thermal AB-cycle ALD of WSi2 (A = WOF4, B = SiH2I2) on Si-terminated tetragonal WSi2(112), doses: 10 Pa for 2 s then 100 Pa for 10 s, with 5 s purges by a mean-field microkinetic model on rev-vdW-DF2 (worse than guessing on published processes) (remark: this model missed its lab check; some by-products' volatility is assumed; saturation is unsure, as dense layers rebuild the surface; no growth of WSi2, with solid SiO2 favoured; that may be false, as this functional puts deposition too far uphill) -> net per-cycle Si growth at 100 °C 0.00 atoms/nm², net per-cycle W growth at 100 °C 0.00 atoms/nm², net per-cycle Si growth at 400 °C 0.00 atoms/nm², net per-cycle W growth at 400 °C 0.00 atoms/nm²
H atom loss from gas-phase AlHF2⁻ to give AlF2⁻ by ωB97M-V//ωB97X-D3(BJ) (remark: not checked against measurements) -> D(0 K) 2.02 eV
alpha-quartz SiO2 (space group P3221), Cr on Si's site, with the pure elements as reservoirs by hybrid DFT (HSE06) (remark: a hybrid suits this metal reservoir poorly; not checked against measurements) -> E_form (E_F at midgap) 3.92 eV, energetically most favorable charge state, Fermi level halfway between VBM and CBM 0.00 e, defect formation energy at the valence band maximum (q = +2) 2.34 eV, defect formation energy at the valence band maximum (q = +1) 2.35 eV, defect formation energy at the valence band maximum (q = 0) 3.92 eV, defect formation energy at the valence band maximum (q = -1) 8.55 eV
gas-phase dissociative ionization e⁻ + GeMe(OH)2 → GeMe(OH)⁺ + OH + 2 e⁻ by r2SCAN-D4//ωB97X-D3(BJ) (remark: not checked against measurements) -> minimum energy thermochemically required for the reaction at 0 K 11.14 eV
otherwise hydrogen-covered silicon (110) face, band of the twist of SiH2 bonded to Cl and Ge (one mode per cell) at the reacting site before the step SiH2Cl* → SiH* + HCl(g) (at two bonded surface atoms (Ge-SiH2Cl and Ge-H)), 1.3 nm² cell by DFT (PBEsol) -> ω_harm 652 cm-1
polar orthorhombic (Pca21) ZrO2 with Al on 3.12% of the cation sites and Ta on 3.12% of the cation sites, stress-free, one quasi-random Zr30AlTaO64 cell, single domain, axis 1 the long one and 3 along the polarization as counted from fluorite by DFT (PBEsol) (remark: not checked against measurements) -> elastic stiffness coefficient c44 (Voigt notation) 79 GPa, elastic stiffness coefficient c55 (Voigt notation) 79 GPa, elastic stiffness coefficient c66 (Voigt notation) 114 GPa
the gas-phase dissociative ionization e⁻ + NbBr → Nb⁺ + Br + 2 e⁻ by r2SCAN-D4//ωB97X-D3(BJ) (remark: not checked against measurements; includes a large, rough spin-orbit shift; an atom's spin-orbit lowering may be too small) -> minimum energy thermochemically required for the reaction at 0 K 10.99 eV
GaN, Rh(Ga), net spin 2 μB at charge 0 and 3 μB at charge -1 by DD-r2SCAN (remark: such values missed their lab check) -> E(q = 0, R_eq of q = -1) − E(q = 0, R_eq of q = 0) 0.64 eV, HR factor, q = 0, starting at the q = -1 geometry 12, effective mode energy in charge state 0, one-dimensional 0/-1 configuration coordinate 46 meV, E(q = -1, R_eq of q = 0) − E(q = -1, R_eq of q = -1) 0.67 eV, HR factor, q = -1, starting at the q = 0 geometry 13, effective mode energy in charge state -1, one-dimensional 0/-1 configuration coordinate 45 meV
tetragonal Mg2Ir5SiB2 (space group P4/mbm, no. 127), r2SCAN structure by DFT (PBEsol) -> ρ₀λ product along a (constant mean free path approximation) 34.7 ×10⁻¹⁶ Ω m², ρ₀λ product along c (constant mean free path approximation) 17.0 ×10⁻¹⁶ Ω m², product of bulk resistivity and electron mean free path ρ_0λ (constant λ, conductivity averaged over directions) 25.8 ×10⁻¹⁶ Ω m²
amorphous In-Ga-Zn oxide (In:Ga:Zn = 5:1:6), Ga atom (bonded to 4 O at 1.79 to 1.90 Å), defect-free, quenched sample 2 by DFT (r2SCAN) (remark: such values missed their lab check; a learned potential made the glass) -> nuclear quadrupole coupling constant C_Q of ⁷¹Ga 19.1 MHz, quadrupolar asymmetry parameter η_Q 0.76
monoclinic InGaZnO4 (space group P2/m, no. 10), Si(Ga)-N(O) complex, with its cations ordered, in its lowest form at each charge by DD-r2SCAN (remark: the supercell may bias an open shell's anisotropy; not checked against measurements) -> change in formation energy per unit tensile biaxial strain in the (001) plane for charge state +1 with the Fermi level at the valence band maximum 156 meV/%, ∂E_form/∂ε for [100] uniaxial loading with free lateral relaxation, tensile strain positive, charge +1, Fermi energy at the VBM 32 meV/%
[Bi(H2O)8]³⁺(aq) + NH2OH(aq) ⇌ [Bi(NH2OH)(H2O)7]³⁺(aq) + H2O, ligand, in any protonation state: hydroxylamine by r2SCAN-D4/SMD//B3LYP-D4 with no outer waters (remark: the same calculation in ωB97M-V/SMD missed its lab check; the method's mean absolute error on like measurements is 8.8 log units) -> base-10 logarithm of the binding constant K at 25 °C 4.1